Simulation summary

Compound; System; Method; Mean bond length from Sr to the ligand's sulfuryl O [Å]; Mean bond length from Sr to hydroxide [Å]; Mean bond length from Sr to water [Å]; Number of hydrogen bonds donated to the outer waters; Number of hydrogen bonds accepted from the outer waters
Sr(SO4)(OH)(H2O)5⁻ (aq); "dodecahedral, singlet, ligand bound by 2 sulfuryl O; ligand, in any protonation state: sulfate"; B3LYP-D4/C-PCM with 12 explicit outer waters; 2.633; 2.551; 2.688; 6; 10